DFT results

Q: What does r²SCAN give for MoAlLaO₆ (P312)?
A: The largest thickness-shear coupling k² is 1.8 %, the largest thin-film piezoelectric coefficient e_31,f is 1.16 C m⁻² and the (e_31,f²/ε)_max is 5.1 GPa.

Task: estimate the r²SCAN result for Mg4Rh7P6 (Im-3m).
Answer: phonon energy at 50% accumulation of the 77 K electrical resistivity 16 meV

Q: What does HSE06 + spin-orbit coupling give for SrAg2GeSe4 (I222)?
A: The intrinsic charge-carrier density (n_i, 600 K) is 1.4e+16 per cm³ and the intrinsic charge-carrier density (n_i, 900 K) is 3.2e+17 per cm³.

Task: estimate the r²SCAN result for D03 Fe₃Ge (remark: has imaginary modes; without LO-TO splitting).
Answer: ω_max(Γ) 282 cm^-1